Simulation summary

With RPBE-D3//r2SCAN+rVV10, we obtain for CHF3 adsorbed on α-cristobalite SiO2(101) with 2.4 × 10¹⁴ OSiMe3 and 2.4 × 10¹⁴ OH per cm² (non-dissociative adsorption, θ = 0.61 nm⁻²) (remark: not checked against measurements; one of several forms of this termination) an adsorption energy (negative if bound) of -0.22 eV.